Calculated properties

AgH2N [P-421m]
functional: r2SCAN+rVV10
calculated direct band gap: 0.320 eV

tetragonal PTO [P4mm]
functional: HSE
calculated direct band gap: 4.009 eV